{"compound": "Li3NbSeTe3", "space_group": "R3m", "method": "DD-RSH-CAM", "theoretical band gap [eV]": 2.9}
{"compound": "monoclinic C₂HgN₂Se₂", "space_group": "P2₁/c", "method": "DD-RSH-CAM", "theoretical band gap [eV]": 4.2}
{"compound": "rhombohedral Mo₂TaC₂", "space_group": "R3̄m", "method": "SCAN+rVV10", "theoretical band gap [eV]": 0.0}
{"compound": "orthorhombic FeCo", "space_group": "Pnma", "system": "on the lattice of CoRh", "method": "r2SCAN+rVV10", "theoretical band gap [eV]": 0.0, "observed": "unstrained FeCo (phase not stated): band gap = 0 eV (metallic, no gap)"}
{"compound": "tetragonal Ru₂Ir₃", "space_group": "I4/mmm", "method": "r2SCAN", "theoretical band gap [eV]": 0.0}
{"compound": "B2 GaRu", "space_group": "Pm3̄m", "system": "+1.5% biaxial strain in the (001) plane, other dimensions held", "method": "HSEsol", "theoretical band gap [eV]": 0.0}
{"compound": "Y2Cr2B3", "space_group": "C2/m", "method": "HSEsol", "theoretical band gap [eV]": 0.0}
{"compound": "orthorhombic InZr₇", "space_group": "Cmmm", "system": "at 3 GPa", "method": "GAM", "theoretical band gap [eV]": 0.0}
{"compound": "pyrite-type GeN₂", "system": "-3% uniaxial strain along [111]", "method": "GW (G₀W₀@r2SCAN)", "theoretical band gap [eV]": 4.2}
{"compound": "triclinic Pb₄H₆Cl₁₀Si₄", "space_group": "P1̄", "system": "at 1.5 GPa", "method": "HSE06+D3(BJ)", "theoretical band gap [eV]": 2.6}
{"compound": "tetragonal TaCrSr₂O₆", "space_group": "P4/mbm", "system": "spins alternating (100) planes", "method": "HSE06", "theoretical band gap [eV]": 2.1}
{"compound": "monoclinic Li₂MgSiS₄", "space_group": "C2", "method": "HSE03", "theoretical band gap [eV]": 4.3}
{"compound": "hexagonal Ni₃Co₃Fe", "space_group": "P6₃/m", "system": "-3.6% biaxial strain in the (0001) plane", "method": "rVV10", "theoretical band gap [eV]": 0.0}
{"compound": "Pt3Mg", "space_group": "I4/mmm", "method": "TM", "theoretical band gap [eV]": 0.0}
{"compound": "rhombohedral ScSbIn₂O₆", "space_group": "R3", "method": "HSE06", "theoretical band gap [eV]": 2.4}
{"compound": "orthorhombic ZrSrO₃", "space_group": "Pnma", "system": "+1% biaxial strain in the (100) plane", "method": "HSE06", "theoretical band gap [eV]": 5.2}